Simulation summary

When Ta3Nb3CP5 in R32 is calculated with DFT-LDA (remark: doubtful: it includes the strain energy of another functional's geometry), the alloy formation enthalpy from the P6̄m2 parent compounds TaNbC₂ and TaNbP₂ is 52.06 meV atom⁻¹.